{"compound": "bare Cu(111)", "system": "reaction [C6H6N]* + HfCp2Me2 → Me* + [C6H6N]Hf(C5H5)2Me (HfCp2Me2 = bis(cyclopentadienyl)dimethylhafnium) at a full inhibitor layer of aniline (bound by aniline → C6H6N* + ½ H2; 5.4 per nm²), less one molecule per cell,, 1.48 nm² cell, gas at 10 Pa", "method": "transition-state theory on optB88-vdW//r2SCAN+rVV10", "remark": "not checked against measurements; a surface atom is drawn up, over an unknown barrier; an inhibitor lifts off the surface, over an unknown barrier; from a constrained structure, not a true saddle; with estimated vibrations", "Arrhenius activation energy of the reaction from the adsorbed state at 250 °C [eV]": 1.40, "log10 of the first-order rate constant for reaction of the adsorbed species, in s⁻¹, at 250 °C": -1.4, "log10 of the reverse rate constant in s⁻¹ at 250 °C": 5.8, "log10 of the reaction probability at 250 °C": -13.4}
{"compound": "bare cubic TaN(100), distorted", "system": "reaction Hf(NEtMe)4 → Hf(NEtMe)3* + NEtMe* (Hf(NEtMe)4 = tetrakis(ethylmethylamido)hafnium), 1.54 nm² cell, gas at 10 Pa", "method": "transition-state theory on rev-vdW-DF2//r2SCAN+rVV10", "remark": "this method missed its lab check on sticking probabilities; a structure isn't fully relaxed; an approximate top, which may be no true saddle; its electronic state is in doubt; the ideal slab's distortion is peculiar to this cell", "Arrhenius activation energy of the reaction from the adsorbed state at 250 °C [eV]": 0.59, "log10 of the first-order rate constant for reaction of the adsorbed species, in s⁻¹, at 250 °C": 7.2, "log10 of the reverse rate constant in s⁻¹ at 250 °C": 3.3, "log10 of the reaction probability at 250 °C": 0.0}
{"compound": "hydroxylated rutile SnO2(110), with 4.7 terminal OH and 4.7 bridging OH per nm²", "system": "reaction O-H* + Ru(EtCp)2 → O-Ru(EtCp)* + EtCpH (Ru(EtCp)2 = bis(ethylcyclopentadienyl)ruthenium) at a full inhibitor layer of (dimethylamino)trimethylsilane (bound by SiMe3(NMe2) + H* → SiC3H9* + C2H7N; 2.3 per nm²), 1.29 nm² cell, gas at 10 Pa", "method": "transition-state theory on rev-vdW-DF2//r2SCAN+rVV10", "remark": "not checked against measurements; from a constrained structure, not a true saddle; its electronic state is in doubt; sensitive to the slab's thickness; with estimated vibrations", "Arrhenius activation energy of the reaction from the adsorbed state at 250 °C [eV]": 5.69, "log10 of the first-order rate constant for reaction of the adsorbed species, in s⁻¹, at 250 °C": -40.4, "log10 of the reaction probability at 250 °C": -55.2}
{"compound": "W(110) surface covered by half a monolayer of oxygen on triply coordinated sites in a (2×1) pattern", "system": "reaction Ru(EtCp)2 → C14H17Ru* + H* (by C-H scission, on the surface's metal atoms; Ru(EtCp)2 = bis(ethylcyclopentadienyl)ruthenium) at a full inhibitor layer of aniline (bound by aniline → C6H6N* + ½ H2; 3.5 per nm²), 1.70 nm² slab cell, gas phase at 10 Pa", "method": "transition-state theory on optB88-vdW//r2SCAN+rVV10", "remark": "not checked against measurements; an unconfirmed saddle; the inhibitors move aside, over an unknown barrier; with estimated vibrations", "Arrhenius activation energy of the reaction from the adsorbed state at 250 °C [eV]": 2.36, "log10 of the first-order rate constant for reaction of the adsorbed species, in s⁻¹, at 250 °C": -9.3, "log10 of the reverse rate constant in s⁻¹ at 250 °C": 10.9, "log10 of the reaction probability at 250 °C": -22.3}
{"compound": "native cobalt oxide, modelled as wurtzite CoO(0001) with 5.7 bridging OH/nm²", "system": "reaction O-H* + RuCpEt(CO)2 → O-RuEt(CO)2* + CpH (RuCpEt(CO)2 = dicarbonyl(cyclopentadienyl)(ethyl)ruthenium), 1.40 nm² slab cell, gas phase at 10 Pa", "method": "transition-state theory on optB88-vdW//r2SCAN+rVV10", "remark": "r2SCAN+rVV10 missed its lab check on sticking probabilities; this method nearly closes the oxide's gap", "Arrhenius activation energy of the reaction from the adsorbed state at 250 °C [eV]": 0.96, "log10 of the first-order rate constant for reaction of the adsorbed species, in s⁻¹, at 250 °C": 2.7, "log10 of the reverse rate constant in s⁻¹ at 250 °C": 6.4, "log10 of the reaction probability at 250 °C": -8.3}
{"compound": "Si0.5Ge0.5(100)-(2×1), with one H on each dimer atom", "system": "reaction Si-H* + MoF6 → Si-F* + MoHF5, 1.22 nm² cell, gas at 10 Pa", "method": "transition-state theory on r2SCAN+rVV10", "remark": "this method missed its lab check on sticking probabilities; an electron probably moves on adsorption; one random arrangement of the alloy; the path was followed in a higher electronic state", "Arrhenius activation energy of the reaction from the adsorbed state at 250 °C [eV]": 0.89, "lg(A/s⁻¹) for the forward reaction of the adsorbed reactant, T = 250 °C": 11.0, "log10 of the first-order rate constant for reaction of the adsorbed species, in s⁻¹, at 250 °C": 2.5}
{"compound": "amorphous Al2O3 with 7.2 OH/nm²", "system": "reaction C4H11O3Si* + H2 → Si(nBu)(OH)3 + H* at a full inhibitor layer of butyltrihydroxysilane (bound by Si(nBu)(OH)3 + OH* → SiC4H11O3* + H2O; 3.6 per nm²), 1.11 nm² slab cell, gas phase at 10 Pa", "method": "transition-state theory on ωB97M-V//r2SCAN+rVV10", "remark": "r2SCAN+rVV10 missed its lab check on layers' densities and losses; one patch of a glass that a learned potential made; the slab has a lower form", "Arrhenius activation energy of the reaction from the adsorbed state at 250 °C [eV]": 2.35, "log10 of the first-order rate constant for reaction of the adsorbed species, in s⁻¹, at 250 °C": -13.8, "log10 of the reverse rate constant in s⁻¹ at 250 °C": 7.1, "activation energy from the local Arrhenius slope for gaseous product desorption at 250 °C [eV]": 1.10, "log10[k_des(product) (s⁻¹)] at 250 °C": 9.9, "log10 of the reaction probability at 250 °C": -26.4}
{"compound": "amorphous SiO2 with 4.1 OH/nm²", "system": "reaction O-H* + Cu(dmap)2 → O-Cu(dmap)* + Hdmap (Cu(dmap)2 = bis(1-dimethylamino-2-propoxo)copper) at a full inhibitor layer of (dimethylamino)trimethylsilane (bound by SiMe3(NMe2) + H* → SiC3H9* + C2H7N; 2.8 per nm²), 1.45 nm² slab cell, gas phase at 10 Pa", "method": "transition-state theory on HSE06-D3(BJ)//r2SCAN+rVV10", "remark": "not checked against measurements; crowded by its periodic images; one patch of a glass that a learned potential made; the slab has a lower form; with estimated vibrations", "Arrhenius activation energy of the reaction from the adsorbed state at 250 °C [eV]": 2.00, "log10 of the first-order rate constant for reaction of the adsorbed species, in s⁻¹, at 250 °C": -9.4}
{"compound": "clean CoSi2(111) terminated by a Si-Co-Si trilayer", "system": "reaction HfCl4 → HfCl3* + Cl* at a full inhibitor layer of aniline (bound by aniline → C6H6N* + H*; 3.6 per nm²), less one molecule per cell,, 1.10 nm² slab cell, gas phase at 10 Pa", "method": "transition-state theory on r2SCAN+rVV10", "remark": "not checked against measurements; an unconfirmed saddle; with estimated vibrations", "Arrhenius activation energy of the reaction from the adsorbed state at 250 °C [eV]": 0.29, "lg(A/s⁻¹) for the forward reaction of the adsorbed reactant, T = 250 °C": 13.1, "log10 of the first-order rate constant for reaction of the adsorbed species, in s⁻¹, at 250 °C": 10.3, "log10 of the reverse rate constant in s⁻¹ at 250 °C": 9.4, "log10 of the forward rate per site in s⁻¹ at 250 °C, ignoring the reverse reaction": 4.1}
{"compound": "amorphous MoO3 with 4.1 OH per nm² (a model of molybdenum's native oxide), carrying the product of O-H* + Ru(acac)3 → O-Ru(acac)2* + Hacac", "system": "reaction Ru(acac)2* + H2 → RuH(acac)* + Hacac, 1.46 nm² slab cell, gas phase at 10 Pa", "method": "transition-state theory on optB88-vdW//r2SCAN+rVV10", "remark": "not checked against measurements; one patch of a glass that a learned potential made; the precursor's own reaction is doubtful", "Arrhenius activation energy of the reaction from the adsorbed state at 250 °C [eV]": 1.45, "log10 of the first-order rate constant for reaction of the adsorbed species, in s⁻¹, at 250 °C": -4.0, "log10 of the reverse rate constant in s⁻¹ at 250 °C": 2.7, "activation energy from the local Arrhenius slope for gaseous product desorption at 250 °C [eV]": 1.94, "log10[k_des(product) (s⁻¹)] at 250 °C": 0.0, "log10 of the reaction probability at 250 °C": -18.6}
{"compound": "Mo (110), bare", "system": "reaction Mo(CO)6 → Mo(CO)5* + CO* at a full inhibitor layer of 3-hexyne (bound by hexyne → C6H9* + ½ H2; 3.3 per nm²), 1.54 nm² slab cell, gas phase at 10 Pa", "method": "transition-state theory on rev-vdW-DF2//r2SCAN+rVV10", "remark": "not checked against measurements; an unconfirmed saddle; with estimated vibrations", "Arrhenius activation energy of the reaction from the adsorbed state at 250 °C [eV]": 1.86, "log10 of the first-order rate constant for reaction of the adsorbed species, in s⁻¹, at 250 °C": -8.9, "log10 of the reverse rate constant in s⁻¹ at 250 °C": -9.2, "log10 of the reaction probability at 250 °C": -22.7}
{"compound": "hydroxylated hexagonal La2O3(0001), with 10.0 OH per nm²", "system": "reaction Ru(tmm)(CO)3 → RuC7H6O3* (in which the surface's O-H bond parts; Ru(tmm)(CO)3 = tricarbonyl(trimethylenemethane)ruthenium) at a full inhibitor layer of butanethiol (bound by BuSH + OH* → C4H9S* + H2O; 5.8 per nm²), less one molecule per cell,, 1.20 nm² cell, gas at 10 Pa", "method": "transition-state theory on r2SCAN+rVV10", "remark": "not checked against measurements; a higher saddle may lie on the way; an unconfirmed saddle; the slab has a lower form; the surface has many forms, and lower ones may exist; with estimated vibrations", "Arrhenius activation energy of the reaction from the adsorbed state at 250 °C [eV]": 2.29, "lg(A/s⁻¹) for the forward reaction of the adsorbed reactant, T = 250 °C": 12.3, "log10 of the first-order rate constant for reaction of the adsorbed species, in s⁻¹, at 250 °C": -9.8, "log10 of the forward rate per site in s⁻¹ at 250 °C, ignoring the reverse reaction": -18.2}
{"compound": "AlN(0001), with NH2 on three in four of the top Al atoms and NH3 on the rest, carrying the product of N-H* + MoO2Br2 → N-MoO2Br* + HBr", "system": "reaction MoO2Br* + H2 → MoHO2* + HBr, 1.00 nm² cell, gas at 10 Pa", "method": "transition-state theory on r2SCAN+rVV10", "remark": "not checked against measurements; an unconfirmed saddle; the polar slab has an unscreened field; the precursor's own reaction is doubtful; with estimated vibrations", "Arrhenius activation energy of the reaction from the adsorbed state at 250 °C [eV]": 1.49, "lg(A/s⁻¹) for the forward reaction of the adsorbed reactant, T = 250 °C": 11.6, "log10 of the first-order rate constant for reaction of the adsorbed species, in s⁻¹, at 250 °C": -2.7, "log10 of the reaction probability at 250 °C": -15.5}
{"compound": "Ru (0001), bare", "system": "reaction Ru(tmm)(CO)3 → Ru(tmm)(CO)2* + CO* (Ru(tmm)(CO)3 = tricarbonyl(trimethylenemethane)ruthenium) at a full inhibitor layer of acetone (bound by acetone → C3H5O* + ½ H2; 4.4 per nm²), 1.57 nm² slab cell, gas phase at 10 Pa", "method": "transition-state theory on optB88-vdW//r2SCAN+rVV10", "remark": "not checked against measurements; from a constrained structure, not a true saddle; the inhibitors move aside, over an unknown barrier; the top may be a constrained point on the way into the layer; with estimated vibrations", "Arrhenius activation energy of the reaction from the adsorbed state at 250 °C [eV]": 0.42, "log10 of the first-order rate constant for reaction of the adsorbed species, in s⁻¹, at 250 °C": 8.8, "log10 of the reverse rate constant in s⁻¹ at 250 °C": -3.0, "log10 of the reaction probability at 250 °C": -1.7}
{"compound": "Co (0001), bare", "system": "reaction CoCp(CO)2 → Co(C5H5)(CO)* + CO* (CoCp(CO)2 = dicarbonyl(cyclopentadienyl)cobalt) at a full inhibitor layer of acetylacetone (enol) (bound by Hacac → C5H7O2* + ½ H2; 2.7 per nm²), less one molecule per cell,, 1.47 nm² slab cell, gas phase at 10 Pa", "method": "transition-state theory on r2SCAN+rVV10", "remark": "not checked against measurements; from a constrained structure, not a true saddle; with estimated vibrations", "Arrhenius activation energy of the reaction from the adsorbed state at 250 °C [eV]": 0.48, "lg(A/s⁻¹) for the forward reaction of the adsorbed reactant, T = 250 °C": 13.1, "log10 of the first-order rate constant for reaction of the adsorbed species, in s⁻¹, at 250 °C": 8.5, "log10 of the forward rate per site in s⁻¹ at 250 °C, ignoring the reverse reaction": 4.2}
{"compound": "amorphous HfO2 with 6.7 OH per nm²", "system": "reaction C8H11O3Si* + H2O → C8H12O3Si + OH* at a full inhibitor layer of trimethoxy(phenyl)silane (bound by SiPh(OMe)3 + H* → SiC8H11O2* + CH4O; 2.5 per nm²), 1.19 nm² cell, gas at 10 Pa", "method": "transition-state theory on optB88-vdW//r2SCAN+rVV10", "remark": "r2SCAN+rVV10 missed its lab check on layers' densities and losses; a higher saddle may lie on the way; an unconfirmed saddle; one patch of a glass that a learned potential made; with estimated vibrations", "Arrhenius activation energy of the reaction from the adsorbed state at 250 °C [eV]": 1.05, "log10 of the first-order rate constant for reaction of the adsorbed species, in s⁻¹, at 250 °C": 5.2, "log10 of the reaction probability at 250 °C": -8.4}